clean a-Al2O3 surface, reaction Hf(MeCp)2Me(OMe) → Hf(MeCp)2(OMe)* + Me* (Hf(MeCp)2Me(OMe) = methoxo(methyl)bis(methylcyclopentadienyl)hafnium), 1.11 nm² cell, gas at 10 Pa / transition-state theory on ωB97M-V//r²SCAN+rVV10 (remark: r2SCAN+rVV10 missed its lab check on sticking probabilities; no saddle was found; one patch of a glass that a learned potential made; the adsorbed molecule has a nearly broken bond) / log10 of the forward turnover frequency in s⁻¹ at 250 °C, neglecting the reverse reaction 4.1